Formula; Symmetry; Case; Method; Remark; Result
kotulskite (PdTe); P63/mmc; -1.2% uniaxial strain along [0001]; PET-OMat-S (machine-learned potential); -; "total energy per atom referenced to zero strain 0.849 meV per atom; axial stress under uniaxial loading (tensile positive) -1.092 GPa"
rhombohedral LaAlO3; R-3c; +1% biaxial strain in the (0001) plane; PBEsol; -; "total energy per atom referenced to zero strain 2.853 meV per atom; mean in-plane stress σ_∥ (positive = tensile) 4.262 GPa"
rhombohedral GeMgN₂; R3̄m; (0001) biaxial strain, ε_∥ = +3%, ε_⊥ = 0; PET-MAD-S 1.6+D3(BJ) (machine-learned potential); -; "total energy per atom referenced to zero strain 30.08 meV per atom; mean in-plane stress σ_∥ (positive = tensile) 16.13 GPa"
LiBSiO4; I-4; +1.6% biaxial strain in the (001) plane, other dimensions held; PBEsol; -; "total energy per atom referenced to zero strain 2.463 meV per atom; mean in-plane stress σ_∥ (positive = tensile) 3.103 GPa"
rhombohedral Al₄C₃; -; -1% equibiaxial strain in (0001); MACE-MPA-0 (machine-learned potential); -; "total energy per atom referenced to zero strain 3.024 meV per atom; mean in-plane stress σ_∥ (positive = tensile) -4.303 GPa"
trigonal AlHSiSr; P3m1; -2.25% equibiaxial strain in (0001); PBE; -; "total energy per atom referenced to zero strain 10.77 meV per atom; mean in-plane stress σ_∥ (positive = tensile) -4.124 GPa"
α-Ti; P63/mmc; -0.8% biaxial strain in the (0001) plane; PET-MAD-S 1.6 (machine-learned potential); -; "total energy per atom referenced to zero strain 1.431 meV per atom; mean in-plane stress σ_∥ (positive = tensile) -1.648 GPa"
rhombohedral AlN₂Sc; R3̄m; -1.6% equibiaxial strain in (0001); AM05; -; "total energy per atom referenced to zero strain 9.460 meV per atom; mean in-plane stress σ_∥ (positive = tensile) -9.628 GPa"
trigonal C₂K₂Pd; P3̄m1; uniaxial [0001] strain of +1.5%, laterally clamped; PET-OMAD-S (machine-learned potential); -; "total energy per atom referenced to zero strain 4.132 meV per atom; axial stress under uniaxial loading (tensile positive) 3.660 GPa"
tetragonal Al₂AsSb; P4̄m2; -1% equibiaxial strain in (001); PET-OMat-S (machine-learned potential); -; "total energy per atom referenced to zero strain 1.508 meV per atom; mean in-plane stress σ_∥ (positive = tensile) -0.906 GPa"
γ-AlTi; P4/mmm; -3% equibiaxial strain in (001); EAM (force field); -; "total energy per atom referenced to zero strain 19.23 meV per atom; mean in-plane stress σ_∥ (positive = tensile) -6.443 GPa"
moissanite-6H (CSi); -; +1.6% equibiaxial strain in (112̄0); PBEsol; -; "total energy per atom referenced to zero strain 8.813 meV per atom; mean in-plane stress σ_∥ (positive = tensile) 8.405 GPa"
PtS; P42/mmc; +1% uniaxial strain along [001]; GFN1-xTB (tight binding); doubtful: it relaxed to a cell whose proportions differ from the given one's by over 8%; "total energy per atom referenced to zero strain 0.520 meV per atom; axial stress under uniaxial loading (tensile positive) 0.859 GPa"
tetragonal GeSiSn₂; P4̄m2; (001) biaxial strain, ε_∥ = +3.6%, ε_⊥ = 0; PBE; -; "total energy per atom referenced to zero strain 23.88 meV per atom; mean in-plane stress σ_∥ (positive = tensile) 3.551 GPa"
Ga2AlNAs2; I-4m2; +2% biaxial strain in the (001) plane; PET-OMAD-S+D3(BJ) (machine-learned potential); -; "total energy per atom referenced to zero strain 5.688 meV per atom; mean in-plane stress σ_∥ (positive = tensile) 2.673 GPa"
rhombohedral CoO₂Pt; R3̄m; +3% equibiaxial strain in (0001); CHGNet 0.3.0 (machine-learned potential); -; "total energy per atom referenced to zero strain 12.26 meV per atom; mean in-plane stress σ_∥ (positive = tensile) 5.227 GPa"
cubic diamond (C); -; +0.8% equibiaxial strain in (001); PET-OMat-S (machine-learned potential); -; "total energy per atom referenced to zero strain 2.326 meV per atom; mean in-plane stress σ_∥ (positive = tensile) 8.308 GPa"
tetragonal AlGaN₂; P4/mmm; uniaxial strain ∥ [110]: +1.5%; revPBE+D3(BJ); -; "total energy per atom referenced to zero strain 1.927 meV per atom; axial stress under uniaxial loading (tensile positive) 4.583 GPa"
rock-salt BaS; Fm-3m; +1.6% biaxial strain in the (001) plane; PBE+D3(BJ); -; "total energy per atom referenced to zero strain 5.679 meV per atom; mean in-plane stress σ_∥ (positive = tensile) 1.670 GPa"
tetragonal Sb₂Ti; I4/mcm; +1% equibiaxial strain in (001); vdW-DF2; -; "total energy per atom referenced to zero strain 2.199 meV per atom; mean in-plane stress σ_∥ (positive = tensile) 1.123 GPa"
trigonal AlBNP; P3m1; uniaxial strain ∥ [112̄0]: -1%; PET-OMat-S (machine-learned potential); -; "total energy per atom referenced to zero strain 1.247 meV per atom; axial stress under uniaxial loading (tensile positive) -3.349 GPa"
frankdicksonite (BaF₂); -; uniaxial strain ∥ [110]: -1.5%; PBE; -; "total energy per atom referenced to zero strain 1.111 meV per atom; axial stress under uniaxial loading (tensile positive) -1.147 GPa"
cubic Rb₂Se; -; +2.4% equibiaxial strain in (001); PBE; -; "total energy per atom referenced to zero strain 3.781 meV per atom; mean in-plane stress σ_∥ (positive = tensile) 0.639 GPa"
cubic Mg₂Si; -; uniaxial strain ∥ [001]: +3%; r²SCAN+rVV10; -; "total energy per atom referenced to zero strain 6.972 meV per atom; axial stress under uniaxial loading (tensile positive) 3.527 GPa"
MgZnO2; P3m1; -0.75% biaxial strain in the (0001) plane; rigid-ion Morse (force field); -; "total energy per atom referenced to zero strain 0.651 meV per atom; mean in-plane stress σ_∥ (positive = tensile) -1.211 GPa"
stishovite (O₂Si); P4₂/mnm; uniaxial [110] strain of +2%, laterally clamped; PBEsol+D3(BJ); -; "total energy per atom referenced to zero strain 6.028 meV per atom; axial stress under uniaxial loading (tensile positive) 11.94 GPa"
white tin (Sn); -; +4.5% equibiaxial strain in (001); GFN1-xTB (tight binding); -; "total energy per atom referenced to zero strain 65.72 meV per atom; mean in-plane stress σ_∥ (positive = tensile) 9.604 GPa"
fluorite CdF₂; Fm3̄m; +0.8% equibiaxial strain in (001); MS2; -; "total energy per atom referenced to zero strain 0.744 meV per atom; mean in-plane stress σ_∥ (positive = tensile) 1.547 GPa"
MgO; Fm-3m; +2% biaxial strain in the (110) plane, other dimensions held; r²SCAN+rVV10; -; "total energy per atom referenced to zero strain 8.881 meV per atom; mean in-plane stress σ_∥ (positive = tensile) 8.174 GPa"
zinc-blende InP; F-43m; +1.5% biaxial strain in the (001) plane, other dimensions held; PBEsol; -; "total energy per atom referenced to zero strain 5.004 meV per atom; mean in-plane stress σ_∥ (positive = tensile) 2.063 GPa"
B2 AlCo; -; -1.6% equibiaxial strain in (001); EAM (force field); -; "total energy per atom referenced to zero strain -0.762 meV per atom; mean in-plane stress σ_∥ (positive = tensile) 3.563 GPa"
rhombohedral AlBN₂; R3m; uniaxial strain ∥ [0001]: +1%; r2SCAN; -; "total energy per atom referenced to zero strain 1.641 meV per atom; axial stress under uniaxial loading (tensile positive) 6.620 GPa"